First-principles data

Y2Zn16Ga (space group #160) by r²SCAN -> optical reflectivity R at 450 nm 69 %, optical reflectivity R at 550 nm 62 %, optical reflectivity R at 633 nm 60 %, optical reflectivity R at 650 nm 60 %
ZrFeCoP2 (space group #119) by r²SCAN -> optical reflectivity R at 450 nm 43 %, optical reflectivity R at 550 nm 45 %, optical reflectivity R at 633 nm 48 %, optical reflectivity R at 650 nm 50 %
La5Cu4AuAl15 (space group #107) by r²SCAN -> optical reflectivity R at 450 nm 55 %, optical reflectivity R at 550 nm 58 %, optical reflectivity R at 633 nm 59 %, optical reflectivity R at 650 nm 59 %
BaIrAgGe (space group #129) by r²SCAN -> optical reflectivity R at 450 nm 36 %, optical reflectivity R at 550 nm 44 %, optical reflectivity R at 633 nm 51 %, optical reflectivity R at 650 nm 51 %